Computed values

trigonal ordered W0.25Mo0.75SeS in P3m1 was studied in r2SCAN+rVV10, where its band-gap shift per unit pressure equals -22.3 meV/GPa, its computed hydrostatic deformation potential of the gap (dE_g/dlnV) equals 0.89 eV, its computed logarithmic volume derivative of the minimum direct bandgap equals -1.84 eV and its bulk modulus −V(∂P/∂V) equals 39.9 GPa.
Within GW (G₀W₀@r2SCAN), Bi2Sn3Te6 in R-3m is found to have a computed energy gap of 0.6 eV.
Within r2SCAN+rVV10, rhombohedral Sn2InTlBr6 in R3 is found to have an energy above the ground-state hull of 51 meV atom⁻¹, a cohesive energy of the solid of 2.89 eV per atom, a ρ_calc of 5.04 g/cm³ and an E_form (SOC) of -0.780 eV per atom.
monoclinic InMnAu2 in P2/m was studied in r2SCAN, where its total magnetic moment per atom equals 1.1 μB/atom.
tetragonal copper bismuthate (Bi2CuO4) in I4cm was studied in r2SCAN, where its enthalpy of formation equals -1.1 eV per atom.
Within HSE06, orthorhombic NpTl2F6 in Cmcm is found to have a computed lowest direct bandgap of 3.80 eV.
Within r2SCAN, triclinic Ti2HfCaO7 in P-1 is found to have a me* (DOS) of 14 m_0, a Nc at room temperature of 1.3e+21 cm⁻³, a spacing of the two lowest CBs of 0.00 eV, a mh* of 5.4 m_0, a mh* (DOS) of 6.3 m_0 and a Nv at room temperature of 4e+20 cm⁻³.
Within r2SCAN, tetragonal GaZn3Ag4Ba2 in P-4m2 is found to have a reflection dip wavelength λ_dip of 650 nm and a reflectivity at the dip wavelength of 69 %.
triclinic Mn5TiP6O24 in P1 was studied in r2SCAN+U, where its me* (DOS) equals 1.4 m_0, its Nc at room temperature equals 4.3e+19 cm⁻³, its energy offset of the next same-spin conduction band equals 0.20 eV, its energy separation to the opposite-spin conduction band minimum equals 0.78 eV, its mh* equals 3.3 m_0 and its mh* (DOS) equals 2.3 m_0.
monoclinic Ba2OsO6H in Cm was studied in r2SCAN, where its maximum spin moment within an atomic sphere equals 0.35 μB.
Within r2SCAN, IrV2S4 in C2/m is found to have a DOS at the Fermi level (SOC included) of 0.24 per eV per atom and a cohesive energy Ec including the spin-orbit interaction of 4.86 eV per atom.
monoclinic SnNa2TeO6 in P21/c was studied in r2SCAN, where its CBM effective mass equals 0.49 m_0.
KYCuBr6 in C2 was studied in r2SCAN+U+rVV10, where its centre of gravity of the occupied Br 4p states with respect to the top of the valence band equals -1.40 eV.
Within r2SCAN+rVV10, AgCuRe2O8 in C2/m is found to have a cell volume per atom of 15 A^3/atom.
monoclinic RuBa2OF6 in Cc was studied in r2SCAN, where its CBM effective mass equals 0.17 m_0.
Within r2SCAN, hexagonal Ga2Au2HfLa in P-6m2 is found to have a real part of the dielectric function at 633 nm of 2.0 and an imaginary permittivity ε″ at 633 nm of 15.
Within r2SCAN, ScRh3Ga2 in P-3m1 is found to have an imaginary part of the interband dielectric function at 0.5 eV of 24, an imaginary part of the interband dielectric function at 0.75 eV of 26, an imaginary part of the interband dielectric function at 1 eV of 27, an imaginary part of the interband dielectric function at 1.25 eV of 23, an imaginary part of the interband dielectric function at 1.5 eV of 21 and an imaginary part of the interband dielectric function at 2 eV of 17.
Within r2SCAN, orthorhombic GaIn2Pd5 in Pbam is found to have a Pd-4d N(EF) per eV per Pd atom of 0.29, an In-5s N(EF) per eV per In atom of 0.037, an In-5p N(EF) per eV per In atom of 0.46, a Ga-4s N(EF) per eV per Ga atom of 0.086 and a Ga-4p N(EF) per eV per Ga atom of 0.24.
Within r2SCAN+rVV10, K3Au3Sb2 in R-3m is found to have a mean Bader basin volume V_Bader of K of 22.1 Å^3, a mean Bader basin volume V_Bader of Au of 28.9 Å^3 and a mean Bader basin volume V_Bader of Sb of 41.3 Å^3.
Within r2SCAN, tetragonal Ni4MgCa2As3 in P-4m2 is found to have a (ρλ)_max (worst transport axis) of 16.3 ×10⁻¹⁶ Ω m².
Within HSE06, monoclinic UPd2Cs2Te4 in C2/m is found to have a computed energy gap of 0.0 eV.
Within r2SCAN, RhPtAs in F-43m is found to have a lightness (L*) of 76, a CIELAB a* (+ red, − green) of 7, a CIE 1976 b* coordinate of 9 and a C*ab of 12.
Li2NiMnTi2O8 in C2/m was studied in r2SCAN+U shifted to the HSE06 gap, where its direct absorption onset at α = 1 μm⁻¹ equals 3.13 eV, its computed energy difference ΔE (absorption onset minus band gap) equals 0.41 eV, its direct absorption onset at α = 10 μm⁻¹ equals 3.90 eV, its absorption coefficient at 589 nm from direct transitions equals 0.00 per μm and its ideal solar cell efficiency for a 0.5 μm thick absorber with direct absorption only equals 2.9 %.
Within r2SCAN, TiNi6Cu in P4/mmm is found to have an ωp of 3.84 eV, a r.m.s. Fermi speed of 2.84 ×10⁵ m/s, a figure of merit ρ0λ of 11.0 ×10⁻¹⁶ Ω m², a minimum plasma frequency of 3.71 eV, a largest intraband plasma frequency of 4.10 eV and a product of resistivity and electron mean free path along the most favourable axis of 9.32 ×10⁻¹⁶ Ω m².